{"compound": "Gd,Nb co-doped antipolar orthorhombic Pbca HfO2 with 6.25% Gd and 6.25% Nb on the cation sites", "system": "fully relaxed, single Hf28Gd2Nb2O64 SQS", "method": "PBEsol", "remark": "not checked against measurements", "energy relative to the polar Pca21 phase [meV per formula unit]": -15.0}
{"compound": "antipolar orthorhombic Hf0.5Zr0.5O2 (Pbca) with 3.12 cat.% La, 3.12 cat.% Al and charge-compensating oxygen vacancies (1.56% of O sites)", "system": "fully relaxed, single Hf15Zr15LaAlO63 SQS", "method": "r2SCAN+rVV10", "remark": "not checked against measurements", "energy relative to the polar Pca21 phase [meV per formula unit]": -18.1}
{"compound": "Lu+Nb co-substituted Hf0.5Zr0.5O2 with the tetragonal P42/nmc structure (cation-site fractions: 12.5% Lu, 12.5% Nb)", "system": "fully relaxed, single Hf12Zr12Lu4Nb4O64 SQS", "method": "LDA", "remark": "the same calculation in r2SCAN+rVV10 missed its lab check", "energy relative to the polar Pca21 phase [meV per formula unit]": 6.3}
{"compound": "antipolar orthorhombic (Pbca) HfO2 with Zr on 25% of the cation sites, with the dopants filling adjacent cation planes in turn, normal to the polar phase's c axis", "system": "Hf24Zr8O64 cell at its equilibrium lattice parameters", "method": "r2SCAN+rVV10", "remark": "not checked against measurements", "energy relative to the polar Pca21 phase [meV per formula unit]": -18.2}
{"compound": "antipolar orthorhombic (Pbca) Hf0.5Zr0.5O2 with Y on 6.25% of the cation sites, Gd on 6.25% of the cation sites and compensating vacancies on 3.12% of the O sites", "system": "stress-free, one quasi-random Hf14Zr14Y2Gd2O62 cell", "method": "PBEsol", "remark": "not checked against measurements", "energy relative to the polar Pca21 phase [meV per formula unit]": -1.0}
{"compound": "Sc-doped monoclinic ZrO2 (P21/c) with Sc on 18.8% of cation sites and charge-compensating vacancies on 4.69% of O sites", "system": "fully relaxed, single Zr26Sc6O61 SQS", "method": "HSE06 on r2SCAN+rVV10 geometries", "remark": "not checked against measurements; a more distorted form of the stress-free polar phase is lower", "energy relative to the polar Pca21 phase [meV per formula unit]": -82.5}
{"compound": "monoclinic (P21/c) HfO2 with Mo on 12.5% of the cation sites and compensating vacancies on 6.25% of the cation sites", "system": "stress-free, one quasi-random Hf26Mo4O64 cell", "method": "r2SCAN+rVV10", "remark": "not checked against measurements", "energy relative to the polar Pca21 phase [meV per formula unit]": -46.7}
{"compound": "Fe-doped monoclinic ZrO2 (P21/c) with Fe on 12.5% of cation sites and charge-compensating vacancies on 3.12% of O sites", "system": "fully relaxed, single Zr28Fe4O62 SQS", "method": "LDA", "remark": "not checked against measurements", "energy relative to the polar Pca21 phase [meV per formula unit]": -30.7}
{"compound": "tetragonal (P42/nmc) Hf0.5Zr0.5O2 with Ge on 9.38% of the cation sites", "system": "stress-free, one quasi-random Zr15Hf14Ge3O64 cell", "method": "r2SCAN", "remark": "the same calculation in r2SCAN+rVV10 missed its lab check", "energy relative to the polar Pca21 phase [meV per formula unit]": -15.6}
{"compound": "antipolar orthorhombic (Pbca) Hf0.5Zr0.5O2 with Ge on 3.12% of the cation sites", "system": "stress-free, one quasi-random Zr16Hf15GeO64 cell", "method": "r2SCAN", "remark": "not checked against measurements", "energy relative to the polar Pca21 phase [meV per formula unit]": 2.7}
{"compound": "antipolar orthorhombic (Pbca) Hf0.5Zr0.5O2 with Al on 3.12% of the cation sites, Ga on 3.12% of the cation sites and compensating vacancies on 1.56% of the O sites", "system": "stress-free, one quasi-random Hf15Zr15AlGaO63 cell", "method": "HSE06 on r2SCAN+rVV10 geometries", "remark": "not checked against measurements", "energy relative to the polar Pca21 phase [meV per formula unit]": 3.8}
{"compound": "antipolar Hf0.5Zr0.5O2 (Pbca, No. 61) with 6.25% N occupancy of the anion positions and 3.12% of the O positions unoccupied to compensate", "system": "fully relaxed, single Hf16Zr16O58N4 SQS", "method": "HSE06 on r2SCAN+rVV10 geometries", "remark": "not checked against measurements", "energy relative to the polar Pca21 phase [meV per formula unit]": 8.9}
{"compound": "antipolar orthorhombic (Pbca) ZrO2 with Sc on 12.5% of the cation sites and Ta on 12.5% of the cation sites", "system": "stress-free, one quasi-random Zr24Sc4Ta4O64 cell", "method": "r2SCAN+rVV10", "remark": "not checked against measurements", "energy relative to the polar Pca21 phase [meV per formula unit]": -14.5}
{"compound": "Ga-doped monoclinic Hf0.5Zr0.5O2 (P21/c) with Ga on 6.25% of cation sites and charge-compensating vacancies on 1.56% of O sites", "system": "fully relaxed, single Hf15Zr15Ga2O63 SQS", "method": "LDA", "remark": "not checked against measurements", "energy relative to the polar Pca21 phase [meV per formula unit]": -37.3}
{"compound": "tetragonal P42/nmc ZrO2 with Cd substituting 9.38% of the cation sites and charge-compensating vacancies on 4.69% of the O sites", "system": "fully relaxed, single Zr29Cd3O61 SQS", "method": "PBEsol", "remark": "the same calculation in r2SCAN+rVV10 missed its lab check; the polar phase is strongly distorted; the tetragonal cell is distorted, and is tetragonal only on average", "energy relative to the polar Pca21 phase [meV per formula unit]": -57.8}
{"compound": "tetragonal (P42/nmc) ZrO2 doped with Al on 6.25% of the cation sites, with compensating vacancies on 1.56% and uncompensated vacancies on 3.12% of the O sites", "system": "fully relaxed, single Zr30Al2O61 SQS", "method": "LDA", "remark": "the same calculation in r2SCAN+rVV10 missed its lab check", "energy relative to the polar Pca21 phase [meV per formula unit]": -1.8}
{"compound": "antipolar orthorhombic (Pbca) ZrO2 with La on 3.12% of the cation sites, Ga on 3.12% of the cation sites and compensating vacancies on 1.56% of the O sites", "system": "stress-free, one quasi-random Zr30LaGaO63 cell", "method": "HSE06 on r2SCAN+rVV10 geometries", "remark": "not checked against measurements", "energy relative to the polar Pca21 phase [meV per formula unit]": -10.9}
{"compound": "Co-doped monoclinic ZrO2 (P21/c) with Co on 9.38% of cation sites and charge-compensating vacancies on 4.69% of O sites", "system": "fully relaxed, single Zr29Co3O61 SQS", "method": "PBEsol", "remark": "not checked against measurements", "energy relative to the polar Pca21 phase [meV per formula unit]": -47.4}
{"compound": "antipolar orthorhombic (Pbca) ZrO2 with Sr on 6.25% of the cation sites and compensating vacancies on 3.12% of the O sites, with the dopants filling adjacent cation planes in turn, normal to the polar phase's c axis", "system": "Zr30Sr2O62 cell at its equilibrium lattice parameters", "method": "PBEsol", "remark": "not checked against measurements", "energy relative to the polar Pca21 phase [meV per formula unit]": -4.1}
{"compound": "N-doped tetragonal (P42/nmc) HfO2 with N on 6.25% of anion sites and charge-compensating O vacancies on 3.12% of O sites", "system": "Hf32O58N4 cell at its equilibrium lattice parameters", "method": "r2SCAN+rVV10", "remark": "this method missed its lab check; the tetragonal cell is distorted, and is tetragonal only on average", "energy relative to the polar Pca21 phase [meV per formula unit]": 19.9}
{"compound": "Y/Ge co-doped o-HfO2 (nonpolar Pbcn, 12.5 cation% Y, 6.25 cation% Ge, 3.12% of O sites vacant for charge compensation)", "system": "fully relaxed, single Hf26Y4Ge2O62 SQS", "method": "r2SCAN", "remark": "not checked against measurements", "energy relative to the polar Pca21 phase [meV per formula unit]": 76.4}
{"compound": "antipolar orthorhombic (Pbca) HfO2 with uncompensated vacancies on 6.25% of the O sites", "system": "stress-free, Hf32O60 cell", "method": "PBEsol", "remark": "not checked against measurements", "energy relative to the polar Pca21 phase [meV per formula unit]": -17.3}
{"compound": "antipolar orthorhombic (Pbca) Hf0.5Zr0.5O2 where Si occupies 6.25% of the cation sites and uncompensated vacancies occupy 3.12% of the O sites", "system": "fully relaxed, single Hf15Zr15Si2O62 SQS", "method": "LDA", "remark": "not checked against measurements; the polar phase is strongly distorted", "energy relative to the polar Pca21 phase [meV per formula unit]": 19.1}
{"compound": "non-polar orthorhombic (Pbcn) HfO2 with Ce on 12.5% of the cation sites, with the dopants filling adjacent cation planes in turn, normal to the polar phase's c axis", "system": "Hf28Ce4O64 cell at its equilibrium lattice parameters", "method": "r2SCAN", "remark": "not checked against measurements", "energy relative to the polar Pca21 phase [meV per formula unit]": 22.1}
{"compound": "tetragonal P42/nmc Hf0.5Zr0.5O2 with Yb substituting 18.8% of the cation sites and charge-compensating vacancies on 4.69% of the O sites", "system": "fully relaxed, single Hf13Zr13Yb6O61 SQS", "method": "PBEsol", "remark": "the same calculation in r2SCAN+rVV10 missed its lab check; the polar phase is strongly distorted; nearer to cubic than to tetragonal", "energy relative to the polar Pca21 phase [meV per formula unit]": -45.8}
{"compound": "monoclinic HfO2 (P21/c) alloyed with In and Ta at 12.5% and 12.5% of the metal sites, respectively", "system": "fully relaxed, single Hf24In4Ta4O64 SQS", "method": "LDA", "remark": "not checked against measurements", "energy relative to the polar Pca21 phase [meV per formula unit]": -36.4}
{"compound": "antipolar orthorhombic Hf0.5Zr0.5O2 (Pbca) with 12.5 cat.% Gd, 6.25 cat.% Ge and charge-compensating oxygen vacancies (3.12% of O sites)", "system": "fully relaxed, single Hf13Zr13Gd4Ge2O62 SQS", "method": "LDA", "remark": "not checked against measurements", "energy relative to the polar Pca21 phase [meV per formula unit]": 5.1}
{"compound": "lanthanum and fluorine co-doped monoclinic HfO2 (P21/c) with cation-site and anion-site dopant fractions of 12.5% and 6.25% respectively", "system": "fully relaxed, single Hf28La4O60F4 SQS", "method": "HSE06 on r2SCAN+rVV10 geometries", "remark": "not checked against measurements", "energy relative to the polar Pca21 phase [meV per formula unit]": -49.4}
{"compound": "antipolar orthorhombic (Pbca) ZrO2 with Ga on 12.5% of the cation sites and Ta on 12.5% of the cation sites", "system": "stress-free, one quasi-random Zr24Ga4Ta4O64 cell", "method": "HSE06 on r2SCAN+rVV10 geometries", "remark": "not checked against measurements", "energy relative to the polar Pca21 phase [meV per formula unit]": 33.9}
{"compound": "Al,Sc-codoped m-ZrO2 (P21/c), 3.12% Al and 3.12% Sc per cation site, compensating V_O on 1.56% of O sites", "system": "fully relaxed, single Zr30AlScO63 SQS", "method": "LDA", "remark": "not checked against measurements", "energy relative to the polar Pca21 phase [meV per formula unit]": -37.5}
{"compound": "monoclinic ZrO2 (P21/c) alloyed with Y and Ta at 6.25% and 6.25% of the metal sites, respectively", "system": "fully relaxed, single Zr28Y2Ta2O64 SQS", "method": "HSE06 on r2SCAN+rVV10 geometries", "remark": "not checked against measurements", "energy relative to the polar Pca21 phase [meV per formula unit]": -55.5}
{"compound": "tetragonal (P42/nmc) ZrO2 with Al on 18.8% of the cation sites and compensating vacancies on 4.69% of the O sites", "system": "stress-free, one quasi-random Zr26Al6O61 cell", "method": "r2SCAN", "remark": "the same calculation in r2SCAN+rVV10 missed its lab check; the polar phase is strongly distorted; the tetragonal cell is distorted, and is tetragonal only on average", "energy relative to the polar Pca21 phase [meV per formula unit]": -84.4}